First-principles data

Within GGA-PBEsol, AuKSe$_{2}$O$_{8}$ (P$\bar{1}$) (remark: doubtful) is found to have an effective mass of electrons of 4.35 m₀.
ZrTi2SnS8 (P3m1) was studied in LDA, where its effective mass of electrons equals 1.04 m₀.
K$_{3}$MnO$_{4}$ (potassium hypomanganate) (I$\bar{4}$2m) was studied in r²SCAN, where its effective mass of electrons equals 2.57 m₀.
C$_{16}$H$_{12}$N$_{2}$O$_{8}$PtS$_{4}$ (P$\bar{1}$) (under 6 GPa) was studied in TM, where its effective mass of electrons equals 1.00 m₀.
PbGeSeO$_{6}$ (P312) was studied in r²SCAN, where its effective mass of electrons equals 0.43 m₀.
Within vdW-DF-C09, Ga$_{7}$P$_{4}$As$_{3}$ (R3m) is found to have an effective mass of electrons of 0.07 m₀.
Within SCAN, a 2D sheet of Hg$_{6}$TeS$_{3}$Se$_{2}$ (in-plane ε$_{xx}$ = ε$_{yy}$ = +2.4%) is found to have an effective mass of electrons of 0.22 m₀.
Within LDA, Sn$_{3}$Pb$_{3}$S$_{4}$Se$_{2}$ (P3m1) (remark: doubtful: the gap is so narrow that the bands may be inverted) is found to have an effective mass of electrons of 0.13 m₀.
Within GGA-PBEsol, YVS4 (I41/a) is found to have an effective mass of electrons of 1.36 m₀.
Within HSE, ZnGeO3 (R-3c) is found to have an effective mass of electrons of 0.26 m₀.
ordered PbS$_{0.4}$Se$_{0.2}$Te$_{0.4}$ (I4mm) (under 0.5 GPa) was studied in r²SCAN, where its effective mass of electrons equals 0.85 m₀.
ordered GaSe$_{0.5}$S$_{0.5}$ (R3m) was studied in PBEsol+D3 (remark: doubtful), where its effective mass of electrons equals 0.14 m₀.
Within GGA-PBEsol, HgCd$_{5}$SSe$_{5}$ (P3m1) (remark: doubtful: the gap is so narrow that the bands may be inverted) is found to have an effective mass of electrons of 0.03 m₀.
Within SCAN, SnSiO4 (Cc) is found to have an effective mass of electrons of 0.51 m₀.
Bi2SbGaS6 (R3m) (at 3 GPa) was studied in r2SCAN+D3(BJ), where its effective mass of electrons equals 0.26 m₀.
TiSrN$_{2}$O$_{8}$ (C2/c) (-3.6% (100) biaxial strain) was studied in GGA-PBEsol (remark: doubtful), where its effective mass of electrons equals 3.96 m₀.
Nb$_{2}$SrBa$_{3}$O$_{9}$ (P$\bar{3}$m1) ([0001]–[11$\bar{2}$0] shear strain: +6.75%) was studied in MGGAC (remark: doubtful), where its effective mass of electrons equals 0.90 m₀.
C26H8Cl2F14N2O4 (P-1) was studied in rVV10 (remark: doubtful: two programs disagree under rVV10), where its effective mass of electrons equals 2.26 m₀.
Ca$_{2}$NCl (calcium nitride chloride) (R$\bar{3}$m) ([1$\bar{1}$00]–[11$\bar{2}$0] shear strain: +3%) was studied in TPSS (remark: doubtful), where its effective mass of electrons equals 0.59 m₀.
WSSe (P3m1) was studied in rev-vdW-DF2, where its effective mass of electrons equals 0.44 m₀.
Within HISS, C4H6 (C2/m) (-0.75% biaxial strain in the (001) plane) is found to have an effective mass of electrons of 0.65 m₀.
ordered ScGa$_{2}$Al$_{0.5}$In$_{0.5}$O$_{6}$ (C2) (+2% uniaxial deformation along [100], cell otherwise fixed) was studied in GGA-PBEsol, where its effective mass of electrons equals 0.33 m₀.
ZnCaO$_{2}$ (Pmmn) was studied in HSE, where its effective mass of electrons equals 0.32 m₀.
Within LDA, NbBaSbO$_{6}$ (P312) is found to have an effective mass of electrons of 0.63 m₀.
MnCr$_{3}$O$_{8}$ (Cm) was studied in HSE, where its effective mass of electrons equals 0.64 m₀.
InSbF$_{6}$ (R$\bar{3}$) was studied in GGA-PBEsol (remark: doubtful: two programs disagree under PBEsol), where its effective mass of electrons equals 0.86 m₀.
Within HSE, CuBS$_{2}$ (P2$_{1}$) (+1.5% uniaxial deformation along [001], cell otherwise fixed) (remark: doubtful) is found to have an effective mass of electrons of 1.02 m₀.
Within mBJ, brookite titanium dioxide (Pbca) is found to have an effective mass of electrons of 1.89 m₀. In experiments on TiO2 (anatase, I41/amd), the electron mass is 1 m_e (single crystal).
Within GGA-PBEsol, KSnAs (P63mc) (on the lattice of KSnSb) (remark: doubtful: the gap is so narrow that the bands may be inverted) is found to have an effective mass of electrons of 0.17 m₀.
MgNbFeAl (F-43m) was studied in N12, where its effective mass of electrons equals 0.35 m₀.
Within GGA-PBEsol, Co$_{4}$YNaO$_{8}$ (F$\bar{4}$3m) (-2% (001) biaxial strain) (remark: doubtful) is found to have an effective mass of electrons of 1.00 m₀.
ordered Sr$_{0.5}$Ca$_{0.5}$F$_{2}$ (P4/mmm) was studied in GGA-PBEsol, where its effective mass of electrons equals 0.54 m₀.